Simulation summary

- monoclinic Ag1 Cr1 S4 Zr1 (space group P2, no. 3): r²SCAN energy above the ground-state hull 28 meV per atom, E$_{coh}$ 4.57 eV per atom, crystallographic density D$_{x}$ 4.36 g/cc